Calculated properties

LuInB2O6 in R-3 / DFT (PBEsol) / directional harmonic mean hole mass ⟨1/mh*⟩⁻¹ 1.477 m₀ / Voigt–Reuss–Hill shear modulus 69.10 GPa / polycrystalline Young's modulus (Hill) 181.3 GPa / second-order elastic constant C11 305.2 GPa / second-order elastic constant C12 131.4 GPa
Hg4Zn2SeTe5 in Cm / HISS / directional harmonic mean hole mass ⟨1/mh*⟩⁻¹ 0.139 m₀
Be2Mg2SeTe3 in P-4m2 / r2SCAN meta-GGA (remark: doubtful) / directional harmonic mean hole mass ⟨1/mh*⟩⁻¹ 0.442 m₀
InBiS4 in P2/c / r2SCAN meta-GGA (remark: doubtful: the gap is so narrow that the bands may be inverted) / directional harmonic mean hole mass ⟨1/mh*⟩⁻¹ 0.205 m₀